We ran DFT-PBEsol on hexagonal Ti2AlN [No. 194] (MAX-phase structure, in tension along [2-1-10], other stresses relaxed) (remark: the same calculation in r2SCAN missed its lab check; in r2SCAN an instability sets in before the peak) and found that its ideal strength in tension (first peak of the true stress vs. strain curve) is 34.9 GPa.
When an ordered alloy with Re substituting for 1 of 16 Ru atoms in ruthenium metal [No. 194] (neutral Ru15Re cell of symmetry P-6m2, in tension along [0001], other stresses relaxed) is calculated with DFT-r2SCAN (remark: not checked against measurements; earlier instabilities weren't tested; the pure host has one before its peak), the ideal strength in tension (first peak of the true stress vs. strain curve) is 45.2 GPa and the engineering tensile strain at peak stress is 10.5 %.
When cubic ruthenium aluminide [No. 221] (in tension along [210], other stresses relaxed) is calculated with RPBE (remark: the same calculation in r2SCAN missed its lab check; in r2SCAN an instability sets in before the peak), the ideal strength in tension (first peak of the true stress vs. strain curve) is 25.8 GPa.
We ran DFT-PBEsol on cubic iron [No. 229] (in tension along [110], other stresses relaxed) (remark: this method missed its lab check; functionals differ widely for this metal; in PBEsol an instability sets in before the peak) and found that its ideal strength in tension (first peak of the true stress vs. strain curve) is 38.3 GPa and its ideal strength normalized by Young's modulus is 0.132.